Simulation summary

Calculations on InBi2Te4 [R-3m] (R-3m order with 40% unlike pairs) with r²SCAN+D3(BJ) yield a lattice constant a of 4.376 angstrom, a c-axis length of 41.88 angstrom, a mass per unit volume of 7.484 g cm⁻³ and a mean nearest-neighbour (NN) spacing of 3.076 angstrom.

With r2SCAN, we obtain for Nb3Ni2 [P6_3/mmc] ([11-20]–[0001] shear strain: +2.25%) a mean nearest-neighbour (NN) spacing of 2.476 angstrom, a d_min(Ni–first shell) of 2.457 angstrom and a d_max from Ni to its first coordination shell of 2.541 angstrom.

With PBEsol, we obtain for CsUZrTe5 [Pmma] ([001]–[010] shear strain: +2.25%) a calculated band gap E_g of 0.00 eV.

With HSE06, we obtain for VCu3 [Pm-3m] (remark: doubtful) a compression modulus of 113 GPa.

With PBEsol, we obtain for Pt3Rh3Al2 [Pmmm] a V/N of 14.0 Å^3/atom.

Calculations on FeCu2Co2Pt4 [Cm] with BEEF-vdW yield a magnetization M of 0.89 μ_B/atom.

With PBEsol, we obtain for Be3Mg3SeTe5 [P3m1] an elastic modulus C13 of 28.41 GPa, an elastic modulus C33 of 103.3 GPa, an elastic modulus C44 of 10.31 GPa, an isotropic Poisson ratio (VRH) of 0.335, a longitudinal sound velocity v_l (polycrystalline) of 4.046 km/s and a transverse wave speed c_T in a polycrystalline solid of 2.017 km/s.

With HSE12s, we obtain for CH2P4 [P1] a calculated band gap E_g of 2.13 eV.